crystal, case, theory, remark, "core-level C 1s binding-energy shift (relative to C bonded to 2 H, N and C in gaseous Al(NEt2)3) [eV]"
α-cristobalite SiO2 (101) with silanol number αOH = 4.9 nm⁻² (single silanols), "C atom (in C12H31AlN3; bonded to 2 H, N and C; C-N 1.45 Å, C-C 1.53 Å; one of 4 alike) of reacted Al(NEt2)3 (turned into C12H31AlN3 (with H from the slab, on O)), surface coverage 0.61 nm⁻²", PBEsol ΔSCF on r2SCAN+rVV10 geometries, not checked against measurements; other products may be lower, 0.05